Simulation summary

cobalt nickel zinc germanide (CoNiZnGe) [No. 216], (110)-oriented surface, slab thickness = 4.0 Å by r2SCAN → vacuum work function 4.53 eV
lithium ruthenium oxide (Li₃RuO₄) [No. 13] by BEEF-vdW → highest spin moment of any atom 1.810 Bohr magnetons
La₂RuZn₃ intermetallic [No. 166], neutral Zn-on-La antisite, 24 atoms per supercell by LDA → density of states within about 0.4 eV of the Fermi energy 0.684 states/eV per atom
ScAu₂AgGa₂ intermetallic [No. 164], (112̄0)-oriented surface, slab thickness = 4.4 Å by r2SCAN → average nearest-neighbor distance 2.693 Å, slab thickness between the outermost nuclei 2.715 Å, minimum atomic pair distance r_min 2.650 Å
ZrCl2I2 [P2/c], Se substituting for Cl, 1 in 12 by HSE06+D3(BJ) → computed max. energy gap near EF 1.438 eV, computed energy separation between the highest filled and lowest empty states 1.351 eV, total spin moment per cell 1 Bohr magnetons, highest spin moment of any atom 0.392 Bohr magnetons
Cu₇In intermetallic [No. 225], neutral vacancy on the In sublattice, supercell size: 32 atoms, chemical potential limit: In-rich by PET-OMat-S (machine-learned potential) → ΔEf 1.04 eV
SrCuTeO₆ [No. 149], neutral Li interstitial, 27 atoms per supercell by PBEsol+DMFT → largest long-lived d-shell local moment in the paramagnetic state 0.641 Bohr magnetons, largest instantaneous d-shell magnetic moment 1.079 Bohr magnetons
TiTaPt₂Al₄ intermetallic [No. 25] by PBEsol → density of states within about 0.4 eV of the Fermi energy 0.649 states/eV per atom
Na₂ScSbS₄ [No. 10] by HSE06 → computed band gap Eg 2.18 eV
zirconium titanium tin sulfide (Zr₂TiSnS₈) [No. 10], Te on the S site (site 2 of 4), on 1 of 16 sublattice sites by HSE06+D3(BJ) → computed energy separation between the highest filled and lowest empty states 0.185 eV
CaMg5As4 [P-3m1] by PBEsol+D3(BJ) → hole eff. mass (directional harmonic avg.) 0.193 mₑ
niobium indium gallium boride (Nb₄InGaB₂) [No. 187], Ge on the Ga site, on 1 of 4 sublattice sites by HSE06 → ΔE_sub -0.16 eV
scandium nickel phosphide (Sc₃Ni₄P₄) [No. 12] by r2SCAN → unit-cell parameter a 7.349 Å, b 12.35 Å, cell parameter along the c axis 3.761 Å
hafnium titanium nickel silicide (HfTi₃Ni₄Si₄) [No. 215], neutral Ni-on-Ti antisite, pure-element reservoirs, 24-atom supercell by MACE-MPA-0 (machine-learned potential) → ΔEf 2.23 eV
TaMo₃Ge₄Si₄ [No. 6], Al on the Si site (next to 3 Ge, 3 Mo, 2 Si and 2 Ta), on 1 of 8 sublattice sites by optPBE-vdW → density of states within about 0.4 eV of the Fermi energy 0.322 states/eV per atom
MnCo2Al, (110) film, about 10 Å thick by LDA → net magnetic moment μ 0.99 μB/atom
V₅Mo intermetallic [No. 12], (110)-oriented surface, slab thickness = 11.0 Å by HSE06 → computed band gap Eg 0.00 eV
CrFe₄Rh intermetallic [No. 216], neutral Rh-on-Cr antisite, 24 atoms per supercell by r2SCAN → density of states within about 0.4 eV of the Fermi energy 0.787 states/eV per atom, spin polarisation of the electronic states near the Fermi level 13.08 %, total spin moment per cell 60.33 Bohr magnetons, highest spin moment of any atom 3.313 Bohr magnetons
strontium ruthenium silver phosphide (SrRuAgP) [No. 129] by r2SCAN → density of states within about 0.2 eV of the Fermi energy 0.442 states/eV per atom
Hf5Ru4In [P4/mmm], (110) surface, 9.0 Å film by SCAN+rVV10 → vacuum work function 4.45 eV
MnFeCoNi intermetallic [No. 156], (112̄0)-oriented surface, slab thickness = 7.3 Å by BEEF-vdW (remark: doubtful) → vacuum work function 4.41 eV
Ca₂Mg₆Y intermetallic [No. 191] by PBEsol → density of states within about 0.4 eV of the Fermi energy 0.834 states/eV per atom
half-Heusler ZrNiGe(110) surface [No. 216], slab thickness = 6.2 Å by MACE-MPA-0 (machine-learned potential) → specific surface energy 1.86 J/m2
SrSc₂O₄ (strontium scandate) [No. 63], La on the Sr site, on 1 of 6 sublattice sites by HSE06 → computed max. energy gap near EF 4.173 eV, computed energy separation between the highest filled and lowest empty states 0.000 eV
rhodium germanide (Rh₅Ge₇) [No. 107], As on the Ge site (site 1 of 3), on 1 of 21 sublattice sites by PET-OMat-S (machine-learned potential) → ΔE_sub 0.03 eV
fergusonite lanthanum orthoniobate(110) surface [No. 15], slab thickness = 14.6 Å by r2SCAN → specific surface energy 1.06 J/m2
magnesium zinc telluride (MgZn₂Te₃) [No. 9], Br on the Te site (site 3 of 3), on 1 of 18 sublattice sites by PBEsol → ΔE_sub 0.82 eV
NbMo₃S₇Se [No. 6], Cr on the Mo site (next to 6 S), on 1 of 6 sublattice sites by r2SCAN (remark: doubtful: it includes the strain energy of another functional's geometry) → ΔE_sub 0.90 eV
Ni₂Cu₃AlIn₄ intermetallic [No. 8] by PBEsol → atomic volume 15.7 Å3/atom
potassium strontium beryllium fluoride (K₂SrBe₂F₈) [No. 166] by HSE06 → unit-cell parameter a 5.437 Å, cell parameter along the c axis 20.57 Å
BiNbO4 [P-1], Au substituting for Nb (site 1 of 2), 1 in 4 by HSE03 → computed energy separation between the highest filled and lowest empty states 1.761 eV
LiZrRhSn intermetallic [No. 216], Ni on the Rh site, on 1 of 8 sublattice sites by PBEsol → ΔE_sub 1.65 eV